{"compound": "Na5LiF6", "space_group": "P-3m1", "method": "r²SCAN", "remark": "doubtful: it includes the strain energy of another functional's geometry", "formation energy from the elements [eV atom⁻¹]": -2.99}
{"compound": "trigonal Cd2MgS2Se", "space_group": "P3m1, trigonal", "method": "MS2", "remark": "doubtful: it includes the strain energy of another functional's geometry", "formation energy from the elements [eV atom⁻¹]": -0.92}
{"compound": "Zn4CuGaO6", "space_group": "P2/m", "method": "LDA", "formation energy from the elements [eV atom⁻¹]": -1.59}
{"compound": "CsPbI2Br perovskite", "space_group": "P4/mmm, tetragonal", "method": "PET-MAD-S 1.6 (machine-learned potential)", "formation energy from the elements [eV atom⁻¹]": -1.41}
{"compound": "PtIr2CoSi4", "space_group": "Pm", "method": "SevenNet-0 (machine-learned potential)", "formation energy from the elements [eV atom⁻¹]": -0.69}
{"compound": "Li2Mg3As2S", "space_group": "P4/mmm", "method": "PET-OMAD-S (machine-learned potential)", "formation energy from the elements [eV atom⁻¹]": -0.77}
{"compound": "cubic ordered AlAs0.25P0.75", "space_group": "P-43m, cubic", "method": "PBE+SOC", "remark": "doubtful: it includes the strain energy of another functional's geometry", "formation energy from the elements [eV atom⁻¹]": -0.61}
{"compound": "hexagonal TiGeC2", "space_group": "P63mc, hexagonal", "method": "GGA-PBEsol", "formation energy from the elements [eV atom⁻¹]": 0.19}
{"compound": "HfTaC2", "space_group": "R-3m", "method": "PW91", "formation energy from the elements [eV atom⁻¹]": -0.92}
{"compound": "trigonal ordered WSe0.5Te1.5", "space_group": "P3m1, trigonal", "method": "rev-vdW-DF2", "formation energy from the elements [eV atom⁻¹]": -0.16}
{"compound": "LiSnO3", "space_group": "P4mm", "method": "MACE-MPA-0 (machine-learned potential)", "formation energy from the elements [eV atom⁻¹]": -1.43}
{"compound": "ScY2AlO6", "space_group": "P-6m2", "method": "MACE-MPA-0+D3(BJ) (machine-learned potential)", "formation energy from the elements [eV atom⁻¹]": -3.60}
{"compound": "orthorhombic ordered Sn0.5Ge0.5O2", "space_group": "Cmmm, orthorhombic", "method": "LDA", "remark": "doubtful: it includes the strain energy of another functional's geometry", "formation energy from the elements [eV atom⁻¹]": -1.97}
{"compound": "orthorhombic SnGe2Se2Te", "space_group": "Immm, orthorhombic", "method": "GGA-PBEsol", "formation energy from the elements [eV atom⁻¹]": -0.22}
{"compound": "Cr4Al13Ge4", "space_group": "F-43m", "method": "GGA-PBE", "formation energy from the elements [eV atom⁻¹]": -0.10}
{"compound": "SnGeSiO6", "space_group": "P2", "method": "GGA-PBEsol", "formation energy from the elements [eV atom⁻¹]": -1.93}